Calculated properties

compound & space group & case & theory & electron affinity [eV] & experiment \\
\hline
type-II clathrate germanium & - & (1 1 1) slab, terminated by 6 Ge over 3 Ge, from the bulk band edges & HSE06 & 4.06 & Ge (diamond, Fd-3m): electron affinity 4.13 eV (298 K) \\
Ge$_{5}$Si$_{11}$ & Cm, No. 8 & (1 0 0) slab, terminated by GeSi$_{3}$ over GeSi$_{3}$, GeSi$_{3}$, GeSi$_{3}$ and GeSi$_{3}$, from the bulk band edges & HSE06 & 4.06 & - \\
BaCaMgF$_{6}$ & P$\bar{3}$1c, No. 163 & (10$\bar{1}$2) slab, terminated by F over 2 F, from the bulk band edges & HSE06 & 0.90 & - \\
beta-La$_{2}$WO$_{6}$ & P2$_{1}$2$_{1}$2$_{1}$, No. 19 & (1 0 0) slab, terminated by half a layer of La$_{4}$O$_{2}$ over 4 O, from the bulk band edges & HSE06 & 1.65 & - \\
BeCdSi$_{2}$P$_{4}$ & I$\bar{4}$, No. 82 & (0 0 1) slab, terminated by half a layer of P over CdSi, from the bulk band edges & r2SCAN & 4.22 & - \\
MgBe$_{2}$S$_{3}$ & Cc, No. 9 & (3 3 $\bar{1}$) slab, terminated by S over MgBe$_{2}$S, from the bulk band edges & r2SCAN & 3.05 & - \\
BaCa(O$_{2}$)$_{2}$ & P$\bar{1}$, No. 2 & (0 0 1) slab, terminated by half a layer of O over CaO$_{2}$, from the bulk band edges & r2SCAN & 1.41 & - \\
Ba$_{3}$(CO$_{3}$)Cl$_{4}$ & Pnma, No. 62 & (0 0 1) slab, terminated by Cl over Ba, from the bulk band edges & r2SCAN & 0.50 & - \\
spinel zinc aluminum selenide & - & (1 0 0) slab, terminated by half a layer of Zn over 2 Se, from the bulk band edges & HSE06 & 3.94 & - \\
NH$_{4}$NaSO$_{4}$·2H$_{2}$O & P2$_{1}$2$_{1}$2$_{1}$, No. 19 & (1 0 1) slab, terminated by H (out of H$_{5}$NaO$_{2}$) over H (out of HO), N, H, H$_{2}$O, O (out of HO), H$_{4}$NaO$_{2}$ (out of H$_{5}$NaO$_{2}$) and O, from the bulk band edges & r2SCAN+rVV10 & 0.62 & - \\
barium zirconium oxide & I4/mcm, No. 140 & (1 1 0) slab, terminated by ZrO$_{2}$ over BaO, from the bulk band edges & r2SCAN & 1.96 & - \\
brannerite-type manganese(II) metavanadate & C2/m, No. 12 & (0 1 0) slab, terminated by MnV$_{2}$O$_{6}$ over MnV$_{2}$O$_{6}$, from the bulk band edges & r2SCAN+U & 4.70 & - \\
BaRuO$_{4}$F & P$\bar{1}$, No. 2 & (0 1 0) slab, terminated by O over O, from the bulk band edges & HSE06 & 6.39 & - \\
Bi$_{3}$(TeO$_{6}$)(BO$_{3}$) & P6$_{3}$, No. 173 & (10$\bar{1}$0) slab, terminated by half a layer of O over half a layer of O and O, from the bulk band edges & r2SCAN & 2.77 & - \\
Ga$_{2}$AlAsSe$_{3}$ & Cm, No. 8 & (0 1 0) slab, terminated by Ga$_{2}$AlAsSe$_{3}$ over Ga$_{2}$AlAsSe$_{3}$, from the bulk band edges & HSE06 & 4.24 & - \\
Sr$_{6}$YGa(BO$_{3}$)$_{6}$ & R$\bar{3}$, No. 148 & (31$\bar{4}$2) slab, terminated by Sr (out of Sr$_{3}$B$_{3}$O$_{4}$) over O, half a layer of O, half a layer of O, Sr$_{2}$B$_{3}$O$_{4}$ (out of Sr$_{3}$B$_{3}$O$_{4}$) and 2 O, from the bulk band edges & r2SCAN & 0.39 & - \\
Ba$_{5}$V$_{5}$O$_{14}$ & P$\bar{3}$m1, No. 164 & (10$\bar{1}$0) slab, terminated by Ba$_{2}$VO (out of Ba$_{2}$VO$_{2}$) over O, from the bulk band edges & r2SCAN & 1.91 & - \\
Ba$_{2}$SrO$_{3}$ & P$\bar{3}$m1, No. 164 & (10$\bar{1}$2) slab, terminated by Ba$_{2}$SrO$_{3}$ over Ba$_{2}$SrO$_{3}$, from the bulk band edges & HSE06 & 0.46 & - \\
Ba$_{3}$Ge$_{2}$B$_{6}$O$_{16}$ & P$\bar{1}$, No. 2 & (0 1 1) slab, terminated by half a layer of Ba over B, from the bulk band edges & HSE06 & -0.20 & - \\
WSeS & P-3m1 & (0001) surface, ending in S over W, from the bulk band edges & r2SCAN+rVV10 & 4.42 & - \\
diantimony trisulfide & P2$_{1}$/m, No. 11 & (1 0 1) slab, terminated by S over Sb, from the bulk band edges & HSE06 & 3.94 & - \\
PbSb2O6-type calcium metaantimonate & - & (0001) slab, terminated by half a layer of Ca over 3 O, from the bulk band edges & HSE06 & 1.95 & - \\
indium trifluoride & R$\bar{3}$c, No. 167 & (01$\bar{1}$5) slab, terminated by half a layer of In over F, from the bulk band edges & r2SCAN & 6.21 & - \\
Cs$_{2}$Te$_{2}$ & Pbam, No. 55 & (1 0 0) slab, terminated by Cs over Te, from the bulk band edges & HSE06 & 0.76 & - \\